Simulation summary

Within HSE12s, the (1 0 0) Ga2BN3 surface in Imm2 (t_film = 5.9 Å) is found to have an electron affinity of 2.99 eV.

the (0 1 0) Sr2PbSnO6 surface in P21/c (t_film = 5.9 Å) was studied in r2SCAN, where its electron affinity equals 3.77 eV.

Within HISS, the (010) surface of BaAgBiTe3 in P21/m (6.8 Å film) is found to have an electron affinity of 3.55 eV.

Within r2SCAN, the (001) surface of Al2VO5 in Cmcm (9.6 Å film) is found to have an electron affinity of 4.51 eV.

Within PBEsol, the (0 1 0) Ba2ThAg2Se5 surface in C2/m (t_film = 6.5 Å) is found to have an electron affinity of 3.48 eV.

Within LDA, the (0 1 0) Ga2AlB2As5 surface in Cm (t_film = 3.7 Å) is found to have an electron affinity of 4.27 eV.

the (0 0 1) Bi3GaO6 surface in P21/c (t_film = 4.1 Å) was studied in r2SCAN (remark: doubtful: the cell's symmetry or starting geometry may have kept it from a lower structure), where its electron affinity equals 2.83 eV.

Within HISS, the (1 0 0) β-tungsten diphosphide surface (t_film = 6.3 Å) (remark: doubtful) is found to have an electron affinity of 5.07 eV.

Within HISS, the (100) surface of Cs3AgF4 in Immm (6.0 Å film) is found to have an electron affinity of 1.36 eV.

Within r2SCAN, the (010) surface of SrSn5Te6 in C2/m (13.5 Å film) is found to have an electron affinity of 4.22 eV.

A sheet of WMo2S5Te in Cm (2 layers) was studied in rVV10 (remark: doubtful), where its electron affinity equals 3.87 eV.

Within r2SCAN, the (1 1 0) BaAgSbSe3 surface in P21/m (t_film = 11.3 Å) is found to have an electron affinity of 3.07 eV.

The (010) surface of Ag2GeS3 in Cc (12.1 Å film) was studied in r2SCAN, where its electron affinity equals 4.61 eV.

Within HSE06, Br substituting for I in a sheet of AcPtI (12.5% Br) is found to have an electron affinity of 4.00 eV.

the (11-20) Mg2Cd3S3Te2 surface in R3m (t_film = 4.3 Å) was studied in WC, where its electron affinity equals 3.12 eV.

Within BEEF-vdW, a sheet of InSbTe3 in Pnma (1 layer) is found to have an electron affinity of 4.39 eV.

Within HSE12, the (0 0 1) BaTeSe2 surface in C2/c (t_film = 10.8 Å) is found to have an electron affinity of 3.92 eV.

the (1 1 0) Pb4SSe2Te surface in P4/mmm (t_film = 15.4 Å) was studied in optPBE-vdW, where its electron affinity equals 4.02 eV.

A two-dimensional structure of TiCl2 (titanium dichloride) in C2/m (2 layers thick) was studied in r²SCAN+D3(BJ), where its electron affinity equals 4.39 eV.

Within r²SCAN+D3(BJ), a sheet of ScAlCl6 in R3 (2 layers) is found to have an electron affinity of 4.04 eV.

Within LDA, the (0 1 0) Mg2Cd3S5 surface in Imm2 (t_film = 10.2 Å) is found to have an electron affinity of 3.87 eV.

Within PBEsol, a (0 1 0)-oriented surface of Sb2Se3 (antimony selenide) in P21/m (t_film = 8.0 Å) is found to have an electron affinity of 4.03 eV. In experiments on Sb2Se3 (Pnma), the electron affinity is 4.15 eV.

Within r²SCAN+D3(BJ), a two-dimensional structure of AlSe (aluminum monoselenide) in P63mc (1L nanosheet) is found to have an electron affinity of 3.75 eV.

A (0 0 1)-oriented surface of KBr3 (potassium tribromide) in P-1 (t_film = 21.0 Å) was studied in N12-SX, where its electron affinity equals 4.04 eV.

A (11-20)-oriented surface of TiSe (titanium monoselenide) in P-6m2 (t_film = 6.7 Å) was studied in r2SCAN, where its electron affinity equals 3.83 eV.

A two-dimensional structure of Sb3AsS6 was studied in rev-vdW-DF2 (remark: doubtful), where its electron affinity equals 4.60 eV.

A neutral Cr monovacancy in a sheet of LiCrBr4 (calculated in a cell of 36 atoms) was studied in optPBE-vdW, where its electron affinity equals 6.67 eV.

Within PBEsol, the (11-20) surface of Y2CN2O2 in P-3m1 (5.5 Å film) is found to have an electron affinity of 1.66 eV.

Within HISS, the (010) surface of SrCuCo2F8 in Cmmm (3.6 Å film) is found to have an electron affinity of 5.05 eV.

the (0 1 0) PbSnS2 surface in Pmmn (t_film = 5.8 Å) was studied in WC, where its electron affinity equals 3.06 eV.

the (1 0 0) Cs2SnCl2I2 surface in I4/mmm (t_film = 13.8 Å) was studied in HSE12s, where its electron affinity equals 2.68 eV.

Within LDA, the (110) surface of Cd2OSe in I-42d (3.9 Å film) is found to have an electron affinity of 4.30 eV.